{"compound": "germanium (100)-(2×1) surface with one OH group and one hydrogen atom per dimer and the groups lined up on one side of the row", "system": "band of the N-C stretch of CH3 bonded to N (mixed with the C-C stretch of CH3 bonded to C; the lower in wavenumber of 2 such; one mode per cell) at the reacting site after the step O-H* + Hf(NEtMe)4 → O-Hf(NEtMe)3* + HNEtMe, 1.3 nm² per periodic cell", "method": "r²SCAN+rVV10", "remark": "the product may have lower forms", "harmonic wavenumber [cm-1]": 1029}
{"compound": "adsorbate-free Ir(111)", "system": "band of the rock of CH3 bonded to C (mixed with the twist of CH2 bonded to C and Ir; the higher in wavenumber of 2 such; one mode per cell) at the reacting site before the step Et* + H* → C2H6 (earlier: C2H6 dissociates at a bond to H), 1.0 nm² per periodic cell", "method": "DFT (PBEsol)", "remark": "such values missed their lab check in r2SCAN+rVV10", "harmonic wavenumber [cm-1]": 1167}